Calculated properties

Within transition-state theory on rev-vdW-DF2//r2SCAN+rVV10, the reaction SiH2(NEt2)2 → SiH2(NEt2)* + NEt2* (SiH2(NEt2)2 = bis(diethylamino)silane) at a full inhibitor layer of (dimethylamino)trimethylsilane (bound by SiMe3(NMe2) → SiC5H14N* + ½ H2; 2.0 per nm²) on bare W(110) (1.48 nm² cell, gas at 10 Pa) (remark: not checked against measurements; from a constrained structure, not a true saddle; other bonds change too; the inhibitors move aside, over an unknown barrier; the top may be a constrained point on the way into the layer; with estimated vibrations) is found to have a common logarithm of the net per-site reaction rate in s⁻¹ at 150 °C, competition from other reactions ignored of -5.2, a common logarithm of the net per-site reaction rate in s⁻¹ at 250 °C, competition from other reactions ignored of -4.8 and a common logarithm of the net per-site reaction rate in s⁻¹ at 350 °C, competition from other reactions ignored of -5.6.
The reaction SiH4(g) → SiH3* + H* (dissociative adsorption) at the two atoms of one dimer (bare Ge and bare Ge) on otherwise H-terminated Ge(001)-(2×1) (2.56 nm² simulation cell) was studied in transition-state theory on HSE06-D3(BJ)//r2SCAN+rVV10 with a ωB97M-V cluster correction (remark: r2SCAN+rVV10 missed its lab check on barriers), where its decadic logarithm of the rate per available site in 1/s, from the gas phase over the barrier, at 1 Torr and 300 °C equals -0.4, its decadic logarithm of the rate per available site in 1/s, from the gas phase over the barrier, at 1 Torr and 400 °C equals 0.1, its decadic logarithm of the rate per available site in 1/s, from the gas phase over the barrier, at 1 Torr and 500 °C equals 0.6, its log10 of the rate constant in s⁻¹ from the adsorbed state at 300 °C equals 5.5, its log10 of the rate constant in s⁻¹ from the adsorbed state at 400 °C equals 6.5 and its log10 of the rate constant in s⁻¹ from the adsorbed state at 500 °C equals 7.2.
The etch step *Zr + *OH + HF(g) → *Zr-F + H2O(g) (HF turning OH into H2O; once the site has reacted with 1 HF) on bare (001) surface of monoclinic ZrO2 (in-plane supercell area: 1.07 nm2) was studied in r2SCAN+rVV10 (remark: the surface is metastable, as it has a lower form), where its zirconium-fluorine distance in the transition-state geometry, for the bond that forms equals 2.19 Å, its oxygen-hydrogen distance in the transition-state geometry, for the bond that forms equals 1.26 Å, its r(F-H) at the TS, bond broken equals 1.12 Å, its O-Zr distance at the transition state, a bond that the reaction breaks, shorter of two equals 2.31 Å, its O-Zr interatomic distance at the saddle point, longer of two bonds the reaction breaks equals 2.32 Å and its ν_imag of the transition state (lower bound) equals 458 cm-1.
Within HSE06, an O atom (bonded to 1 Si at 1.61 Å and 1 Al at 1.72 Å with an angle of 124°; 0.2 Å into the amorphous SiO2 from the interface) in a stack of amorphous Al2O3 on amorphous SiO2 (remark: one small model of the interface) is found to have a ground-state intrinsic atomic orbital (IAO) charge on the oxygen atom of -0.93 e.
The initial uptake of methoxo(methyl)bis(methylcyclopentadienyl)hafnium after the inhibitor butanethiol (100 Pa; a full layer wherever it stays) on bare Cu(111) as against amorphous HfO2 with 6.7 × 10¹⁴ OH/cm² (partial pressure of the precursor: 10 Pa) was studied in transition-state theory on optB88-vdW//r2SCAN+rVV10 (no better than guessing on published processes) (remark: r2SCAN+rVV10 missed its lab check on sticking probabilities; first steps on ideal surfaces, not a film's selectivity; one patch of a glass that a learned potential made; the limits are for a further step that takes 1 s or no time; this approach missed its lab check on selectivity; uptake on Cu(111) is rough; uptake on HfO2 is rough), where its lower limit of log10 of the uptake-rate ratio Cu(111)/HfO2 at 150 °C equals -24.0, its lower limit of log10 of the uptake-rate ratio Cu(111)/HfO2 at 250 °C equals -21.4, its upper bound on log10 of the uptake-rate ratio, Cu(111) to HfO2, at 150 °C equals -8.2 and its upper bound on log10 of the uptake-rate ratio, Cu(111) to HfO2, at 250 °C equals -6.4.
Within LAK on r2SCAN geometries, an O atom (bonded to 3 In and 1 Zn; 3.72 Å from the defect) at interstitial H (charge -1; as a hydroxyl; nearest metals Ga at 2.4 Å, In at 2.6 Å, In at 2.7 Å, Zn at 3.3 Å and In at 3.6 Å) in amorphous phase of In-Ga-Zn-O with 3:1:2 cation stoichiometry (remark: such values missed their lab check; a learned potential made the glass; it may ionize in a larger cell; metals trap two of the electrons, and in HSE06 such forms are almost never as stable as charge +1) is found to have a ¹⁷O quadrupolar coupling constant C_Q of 3.83 MHz.
Within PBE0-D3(BJ)//ωB97X-D3(BJ), the gas-phase ion-pair formation e⁻ + Si(NMe2)2(OiPr) → Si(NMe2)2⁺ + OiPr⁻ + e⁻ (remark: not checked against measurements) is found to have a 0 K thermochemical limit for the reaction of 8.67 eV.
Within RPBE, a Ge-for-Ta substitution (Ge_Ta) in WC-type TaN (remark: not checked against measurements) is found to have a minimum principal component of the elastic dipole tensor (positive = expansive) of 0.4 eV, a middle principal value of the elastic dipole tensor Pij (positive = expands the crystal) of 0.4 eV and an elastic dipole tensor, max. principal value (> 0 for expansion) of 8.9 eV.
Within r2SCAN + Boltzmann transport, AlB2-type ScB2 (P6/mmm) (remark: this method missed its lab check) is found to have a λa at 295 K, electron mean free path from (ρλ)_a/ρph,a of 12.2 nm, a λc at 295 K, electron mean free path from (ρλ)_c/ρph,c of 13.4 nm, a λe along a (current-weighted, T = 295 K) of 13.5 nm and a λe along c (current-weighted, T = 295 K) of 14.8 nm.
Within binary-encounter-Bethe (BEB) theory on Hartree-Fock orbitals with an ωB97M-V threshold, gaseous TaCl2Br (name: bromodichlorotantalum) (remark: not checked against measurements; Hartree-Fock's electronic state may differ from DFT's; a ground state's spin is unsure) is found to have an electron-impact ionization rate constant (Maxwellian EEDF, Te = 2 eV) of 4.6e-16 m³/s, an electron-impact ionization rate constant (Maxwellian EEDF, Te = 3 eV) of 3.4e-15 m³/s, an electron-impact ionization rate constant (Maxwellian EEDF, Te = 5 eV) of 2.1e-14 m³/s and an electron-impact ionization rate constant (Maxwellian EEDF, Te = 10 eV) of 1.1e-13 m³/s.
The reaction Si-C + H2 → Si-H + H-C of one molecule with one Si-C bond in a-SiOCN (11 at.% H, Si40O40N18C10H14 supercell) (at one 1.93 Å bond picked as typical, with the attacked Si bonded to 1 O, 1 N and 2 C, and the leaving C to 4 Si at angles of 102°, 107° and 113° to the bond) was studied in r2SCAN+rVV10 (remark: this method missed its lab check on reaction energies; the glass is a bond-switching model), where its reaction free energy (25 °C, 1 bar of each gas) equals 1.76 eV, its reaction free energy (400 °C, 1 bar of each gas) equals 2.28 eV and its reaction free energy (900 °C, 1 bar of each gas) equals 3.00 eV.
Within LDA, a 5-layer stack of MoS2 in AbA BcB CbC BaB AbA stacking (registry given bottom first, anions in caps) (remark: not checked against measurements) is found to have a valence band edge Ev relative to the vacuum above the top surface of -5.481 eV and an EC − E_vac,top of -4.689 eV.